{"formula": "rock-salt scandium nitride", "case": "biaxially strained by +1.5% in the (110) plane", "xc": "optB88-vdW", "lowest optical phonon at the zone centre (negative if imaginary) [cm⁻¹]": 236.5}
{"formula": "AsOF", "sg": "Pna21", "xc": "rVV10", "remark": "doubtful: it relaxed to a cell whose proportions differ from the given one's by over 8%", "lowest optical phonon at the zone centre (negative if imaginary) [cm⁻¹]": 54.70}
{"formula": "Mg2Cd2ZnTe5", "sg": "R3m", "case": "+2.25% shear strain between [0001] and [1-100]", "xc": "PBEsol", "lowest optical phonon at the zone centre (negative if imaginary) [cm⁻¹]": 19.68}
{"formula": "CaMgAgY", "sg": "F-43m", "xc": "optB88-vdW", "lowest optical phonon at the zone centre (negative if imaginary) [cm⁻¹]": 87.62}